Simulation summary

compound  symmetry  case  theory  result
half-Heusler ScPdSb  F4̄3m  under biaxial strain of +0.75% in the (110) plane  DFT-PBE  energy relative to the unstrained structure 1.327 meV/atom; half-trace of the in-plane stress tensor (compression negative) 1.267 GPa
ZrSnSe₂Te₂  -  two-dimensional structure, +2.4% uniaxial strain along the shortest lattice vector  DFT-PBEsol  unit cell dimension a 3.895 Å; cell length b 6.897 Å; average nearest-neighbor distance 2.783 Å; out-of-plane distance between the outermost atoms 3.649 Å; shortest Sn–neighbor distance in the first coordination shell 2.800 Å; maximum distance from Sn to its first-shell neighbors 2.913 Å